DFT results

Crystal; Symmetry; Method; Result; experiment
germanium telluride (GeTe); R-3m; r2SCAN+rVV10; "ρ 5.84 g/cm^3; E_coh per atom 3.35 eV per atom; DOS(EF) 0.034 per eV per atom"; GeTe (R3m): density 6.2 g/cm³, cohesive energy 589 kJ/mol, or 3.05 eV per atom (heats of formation)
BiGa2O5; Pnma; r2SCAN+rVV10; formation energy from the elements -1.7 eV per atom; -
CrRuO4; P2/c; r2SCAN+U; "ρ 5.96 g/cm^3; energy above the convex hull of competing phases 5 meV atom⁻¹"; -
inverse perovskite Sr3SnO; -; G₀W₀@HSE06 with spin-orbit coupling; "E_inv (G0W0, negative for inverted bands) 0.24 eV; classification margin from one-shot GW 0.24 eV; persistent inversion energy in the single-shot GW approximation 0.24 eV"; -